Within r2SCAN, the Σ5 (210)[001] symmetric tilt grain boundary in fcc Ag is found to have a shortest Ag-Ag distance of 2.69 Å.